compound; system; functional; remark; shortest Ru-Ru bond distance [Å]; maximum Ru–Ru bond length [Å]; Ru(surface)-F(adsorbate) bond distance [Å]
Ru(0001) (clean surface); "surface Ru atom (bonded to 9 Ru, and to F of the adsorbate; level with the adsorbate-free surface's top heavy atom; one of 7 alike) beside the adsorbed product of the step WF6 → WF5* + F*, coverage 0.99 per nm²"; r2SCAN+rVV10; the product may have lower forms; 2.56; 2.79; 2.18